DFT results

| compound | symmetry | method | energy of formation [eV per atom] |
|---|---|---|---|
| In₃Te | Pnma, No. 62 | PET-OMat-S (machine-learned potential) | -0.15 |